We ran PBE0 on Ba₂AuP (R3m, No. 160) and found that its calculated bandgap is 1.9 eV.
We ran PBEsol+DMFT on NiSi (P4/nmm, No. 129) and found that its highest long-lived on-site d-electron moment in the paramagnetic (PM) phase is 0.009 Bohr magnetons, its highest instantaneous on-site magnetic moment of the d electrons is 0.967 Bohr magnetons and its ratio of the quasiparticle effective mass to the band mass is 1.107.
We ran PBEsol on B₆P₂AsSb₃ (P3m1, No. 156) (-2.4% biaxial strain in the (10-10) plane, other dimensions held) (remark: without LO-TO splitting) and found that its highest Γ-point phonon frequency is 797 cm⁻¹.
We ran HSE06 on Nb2Co (I4/mcm) and found that its atomic volume is 15 Å³ per atom.
When ordered In₀.₅Al₀.₂₅Ga₀.₂₅Te (P1, No. 1) is calculated with r2SCAN, the bulk modulus B0 is 19 GPa.
When Zr₃Mg (Pmmm, No. 47) (on the lattice of Zr3Zn) is calculated with PET-OMat-S (machine-learned potential) (remark: without LO-TO splitting), the highest Γ-point phonon frequency is 284 cm⁻¹.
When Be2SnSiP4 (I-4) is calculated with SG4, the E_form is -0.3 eV atom⁻¹.
We ran PBEsol+U+SOC on LuRhH₆ (R-3m, No. 166) and found that its conduction-band effective mass is 0.49 m_e.